When an O atom (bonded to 3 Ga and 1 Zn; 3.48 Å from the defect) at interstitial H (charge +1; as a hydroxyl; nearest metals Ga at 2.5 Å, Ga at 2.6 Å, Ga at 2.7 Å, Zn at 2.9 Å and Ga at 2.9 Å) in amorphous oxide of Ga and Zn in the atomic ratio 2:1 is calculated with HSE06 on r2SCAN geometries (remark: such values missed their lab check; a learned potential made the glass; includes a lasting rearrangement of the glass), the ¹⁷O QCC (C_Q) is -3.62 MHz.
We ran HSE06 on r2SCAN geometries on an O atom (bonded to 3 In; 2.82 Å from the defect) at interstitial H (charge -1; as H on metal; nearest metals Ga at 1.7 Å, In at 1.9 Å, In at 2.9 Å, In at 3.2 Å and Ga at 3.6 Å) in amorphous oxide of In and Ga in the atomic ratio 2:1 (remark: such values missed their lab check; a learned potential made the glass; usually not the lowest form at this charge) and found that its ¹⁷O QCC (C_Q) is 5.87 MHz.
When an O atom (bonded to 2 Ga and 1 Zn; to 3 Ga without the defect; 2.69 Å from the defect) at interstitial H (charge -1; as H on metal; nearest metals Ga at 1.6 Å, Ga at 2.7 Å, Ga at 3.2 Å, Ga at 3.2 Å and Zn at 3.4 Å) in amorphous oxide of Ga and Zn in the atomic ratio 5:1 is calculated with LAK on r2SCAN geometries (remark: such values missed their lab check; a learned potential made the glass; usually not the lowest form at this charge; includes a lasting rearrangement of the glass), the ¹⁷O QCC (C_Q) is 4.04 MHz.
We ran DFT-r2SCAN on an O atom (bonded to 1 In and 2 Ga; 3.32 Å from the defect) at interstitial H (charge +1; as a hydroxyl; nearest metals Ga at 2.3 Å, Zn at 2.5 Å, Ga at 2.7 Å, In at 2.7 Å and Ga at 3.0 Å) in amorphous 3:2:1 indium-gallium-zinc oxide (remark: such values missed their lab check; a learned potential made the glass) and found that its ¹⁷O QCC (C_Q) is 5.11 MHz and its η (EFG) is 0.38.
When an O atom (bonded to 1 In and 2 Ga at 1.81 to 2.38 Å) in amorphous In-Ga-Zn oxide (In:Ga:Zn = 1:4:1) (defect-free, quenched sample 8) is calculated with r2SCAN with semicore states (remark: such values missed their lab check; a learned potential made the glass), the ¹⁷O QCC (C_Q) is 4.28 MHz.
We ran r2SCAN with semicore states on an O atom (bonded to 1 Ga and 2 Zn at 1.82 to 1.96 Å) in amorphous oxide of Ga and Zn in the atomic ratio 1:1 (defect-free, quenched sample 3) (remark: such values missed their lab check; a learned potential made the glass) and found that its ¹⁷O QCC (C_Q) is 4.88 MHz.
When an O atom (bonded to 4 In; 2.73 Å from the defect) at an O vacancy holding one H (charge -1; as H on metal; the missing O was bonded to 3 In and 1 Zn; nearest metals In at 1.8 Å, In at 2.3 Å, Zn at 2.7 Å, In at 3.7 Å and In at 3.8 Å) in amorphous oxide of In and Zn in the atomic ratio 2:1 is calculated with DFT-r2SCAN (remark: such values missed their lab check; a learned potential made the glass; it may ionize in a larger cell; metals trap two of the electrons, and in HSE06 such forms are almost never as stable as charge +1), the ¹⁷O QCC (C_Q) is 2.27 MHz and the η (EFG) is 0.66.
When an O atom (bonded to 1 In, 2 Ga and 1 Zn at 1.98 to 2.12 Å) in amorphous In-Ga-Zn oxide (In:Ga:Zn = 2:3:1) (defect-free, quenched sample 6) is calculated with LAK on r2SCAN geometries (remark: such values missed their lab check; a learned potential made the glass), the ¹⁷O QCC (C_Q) is -1.30 MHz.